We ran CCSD(T)//PBE0-D3(BJ) on the gas-phase reaction Ru(cod)(CO)3 → Ru(CO)3 + cod (cod: 1,5-cyclooctadiene) (remark: not checked against measurements) and found that its bond dissociation enthalpy (BDE) at 298 K is 255.9 kJ/mol.
When the gas-phase dissociative electron attachment e⁻ + SnCl2(OMe2) → SnCl2⁻ + Me2O is calculated with r2SCAN-D4//ωB97X-D3(BJ) (remark: not checked against measurements), the thermochemical threshold at 0 K is -0.91 eV.